Computed values

At the HSE06 hybrid DFT level, Mg2Cd3Se5 [R-3m] (+1.8% shear strain between [1-100] and [11-20]) shows a lowest zone-center optical phonon frequency (negative if imaginary) of 36.89 cm⁻¹. At the rVV10 level, Cu2Ga2S5 [P-3m1] (on the lattice of Mn2Ga2S5) shows a lowest zone-center optical phonon frequency (negative if imaginary) of -86.34 cm⁻¹. At the r2SCAN meta-GGA level, ZnMoO4 [I41/a, tetragonal] shows a lowest zone-center optical phonon frequency (negative if imaginary) of -51.16 cm⁻¹. According to PET-OMat-S (machine-learned potential), Ti2Pd2NiCuZn2 [P-4m2, tetragonal] has a lowest zone-center optical phonon frequency (negative if imaginary) of 24.86 cm⁻¹. According to r2SCAN meta-GGA, GaAlO3 [P21/m, monoclinic] has a lowest zone-center optical phonon frequency (negative if imaginary) of 113.7 cm⁻¹. At the r2SCAN meta-GGA level, Ti2TaNbCu8 [C2/m, monoclinic] (+2% biaxial strain in the (010) plane) shows a lowest zone-center optical phonon frequency (negative if imaginary) of 79.73 cm⁻¹. At the r2SCAN+D3(BJ) level, Ti4SnGeAs2Te4 [I-42m, tetragonal] (at 3 GPa) shows a lowest zone-center optical phonon frequency (negative if imaginary) of 73.64 cm⁻¹. According to PBEsol+U, Li3UO4 [I4/mmm, tetragonal] (remark: doubtful) has a lowest zone-center optical phonon frequency (negative if imaginary) of 160.4 cm⁻¹. According to HISS, ZnCrF6 [R-3, rhombohedral] (+1.2% uniaxial strain along [0001]) has a lowest zone-center optical phonon frequency (negative if imaginary) of 91.31 cm⁻¹. At the rVV10 level, InGaSe2 [R3m, rhombohedral] shows a lowest zone-center optical phonon frequency (negative if imaginary) of 18.99 cm⁻¹. At the r2SCAN meta-GGA level, Mg2YN [R-3m] shows a lowest zone-center optical phonon frequency (negative if imaginary) of 41.94 cm⁻¹. At the r2SCAN meta-GGA level, IrSi2 [Pnnm, orthorhombic] shows a lowest zone-center optical phonon frequency (negative if imaginary) of 64.85 cm⁻¹. At the r2SCAN meta-GGA level, Ag2CuRu [P4mm] shows a lowest zone-center optical phonon frequency (negative if imaginary) of 79.47 cm⁻¹. At the PET-MAD-S 1.6 (machine-learned potential) level, Na4BaP2 [R-3m, rhombohedral] shows a lowest zone-center optical phonon frequency (negative if imaginary) of 67.62 cm⁻¹. At the DFT (PBEsol) level, Zr2Co2Ag [Immm, orthorhombic] (on the lattice of Zr2Co2Cu) shows a lowest zone-center optical phonon frequency (negative if imaginary) of 117.2 cm⁻¹. According to MACE-MPA-0 (machine-learned potential), TiV3 [P4/mmm, tetragonal] has a lowest zone-center optical phonon frequency (negative if imaginary) of 72.88 cm⁻¹.